Q: What does SevenNet-0 (machine-learned potential) give for Y3NiZn2Al3 (P-62m)?
A: The mean atomic volume is 19.6 A^3/atom.

Q: What does r²SCAN give for Ni3AgAl4 (P4/mmm)?
A: The mean atomic volume is 12.8 A^3/atom.

Q: What does PET-OMat-S (machine-learned potential) give for Ba2GeTe4 (P2_1/m)?
A: The mean atomic volume is 39.6 A^3/atom.

Task: estimate the HSE06 result for MgNiO3 (R-3).
Answer: mean atomic volume 9.2 A^3/atom

Q: What does PET-OMat-S (machine-learned potential) give for Ta3MoRh2Co2 (Fmm2)?
A: The mean atomic volume is 14.8 A^3/atom.

Task: estimate the PET-OMat-S (machine-learned potential) result for TiCoSi (Pnma).
Answer: mean atomic volume 13.0 A^3/atom

Q: What does r²SCAN give for PtPdNi2 (R-3m)?
A: The mean atomic volume is 13.3 A^3/atom.

Task: estimate the PBEsol result for Sc4Sb3Te (Cmmm).
Answer: mean atomic volume 24.5 A^3/atom

Q: What does r²SCAN give for AgPdAuSn4 (P2/m)?
A: The mean atomic volume is 23.0 A^3/atom.

Q: What does r²SCAN give for Cu5Al (P-62m)?
A: The mean atomic volume is 11.8 A^3/atom.

Q: What does r²SCAN give for La2Fe2Al2C (C2/m)?
A: The mean atomic volume is 19.1 A^3/atom.

Q: What does PET-MAD-S 1.6 (machine-learned potential) give for NbPdGa (I4mm)?
A: The mean atomic volume is 15.5 A^3/atom.

Q: What does PET-OMat-S+D3(BJ) (machine-learned potential) give for SrCu2Se2 (P-3m1)?
A: The mean atomic volume is 20.3 A^3/atom.

Q: What does r²SCAN give for Ga5N3As2 (C2)?
A: The mean atomic volume is 15.2 A^3/atom.

Task: estimate the PBEsol result for CoPdAu2Ni3 (Imm2).
Answer: mean atomic volume 13.0 A^3/atom

Q: What does HISS give for Hf4Ti2PdSb (Pm)?
A: The mean atomic volume is 19.5 A^3/atom.